Simulation summary

According to harmonic transition-state theory on RPBE//rev-vdW-DF2, the reaction Ru(hfac)2(CO)2* → Ru(hfac)2(CO)* + CO* on Ru(0001) precovered with 3.8 CO per nm² (1.59 nm² cell, hfac: hexafluoroacetylacetonate) (remark: may be too fast, as any rise to the separated fragments isn't counted; the reactant is unbound in this method, so this means little) has a 200 °C forward rate constant, log10(k/s⁻¹) of 11.5, a 300 °C forward rate constant, log10(k/s⁻¹) of 11.8 and a 400 °C forward rate constant, log10(k/s⁻¹) of 12.0.

At the PBEsol at r2SCAN's lattice level, the F_C–Mg_Si pair in 4H-SiC (space group P6_3mc, No. 186) (4H polytype, charge -1, Cs symmetry, atom: the defect's F, with 1 Si and 1 Mg as neighbours) shows an Einstein wavenumber ν̃_E in the stiffest direction with the remaining atoms held fixed of 617 cm^-1.

According to HSE06 ΔSCF on r2SCAN+rVV10 geometries, an O atom (bonded to H and C, and to Hf of the surface; donating an H bond to O) of intact adsorbed MeOH on bare amorphous HfO2 (coverage 0.84 per nm²) (remark: its lab check passed, but had no case like this; one small patch, and a learned potential made the glass; at best metastable, as a reacted form is lower) has an O 1s binding energy (referenced to the vacuum level of the adsorbate-free surface, calibrated to one measured line) of 538.90 eV and a binding energy offset of the oxygen 1s photoemission peak from the substrate's own peak of 3.28 eV.

According to r2SCAN, Sr_Ba in tetragonal perovskite BaTiO3 (remark: the perfect host is probably unstable at 0 K; this charge state isn't settled) has a Bader charge of the Sr atom in charge state +2 of 1.65 e.

According to PBEsol, Pd at the coincidence interface of Mo(110) with Ru(0001) (one solute atom per 1.05 nm², matched at 15:16 surface cells, rotated by 24.7°, Ru strained by 3% and 0.9%) (remark: not checked against measurements; an idealized interface, with no sites tried inside the Ru) has a min E_seg vs. substitutional solute in bulk Mo (E_seg < 0: segregation favored) of -0.69 eV.

According to r2SCAN, a Ga atom (neighbours O at 1.80, 1.81, 1.89 and 1.90 Å; nearest metal Ga at 3.02 Å; 3.24 Å from the defect) at interstitial H (charge +1; as a hydroxyl; nearest metals Ga at 2.6 Å, In at 2.7 Å, In at 2.7 Å, Zn at 3.2 Å and Ga at 3.2 Å) in non-crystalline In–Ga–Zn oxide with [In]:[Ga]:[Zn] = 2:3:1 (remark: such values missed their lab check; a learned potential made the glass; includes a lasting rearrangement of the glass) has a ⁷¹Ga quadrupole coupling constant (C_Q) of 22.6 MHz and an EFG tensor asymmetry of 0.66.

According to r2SCAN on r2SCAN+rVV10 geometries, a Hf atom (bonded to 4 N, and to 2 N of the surface) of intact adsorbed Hf(NEtMe)4 on clean AlN(10-10) (coverage 0.59 per nm²) (remark: partly dissociated, with a bond stretched by over 18%; at best metastable, as a reacted form is lower) has a Q_Bader of Hf (ground state) of 2.42 e, a QTAIM charge of Hf in the presence of the core hole, including the hole's charge of 2.34 e and a gain in QTAIM electron population of the adsorbate due to the core hole (exaggerates the charge transfer) of 0.45.

At the DD-PBE0 on HSE06 geometries level, the Sc_Mg–V_Mg pair in MgO (space group Fm-3m, No. 225) (charge +2, spin 3/2, about C2v symmetry, nucleus: O with 6 Mg at 2.08 to 2.13 Å, 2.95 Å from the atom with the most spin, mean of 4 alike) shows a ¹⁷O Fermi contact term of -0.49 MHz, an electron–nuclear dipolar coupling constant T for ¹⁷O (A∥ = A_iso + 2T) of -1.17 MHz, a quadrupolar coupling constant χ of oxygen-17 of -0.50 MHz and a net spin within the atom's Voronoi cell of 0.018 electrons.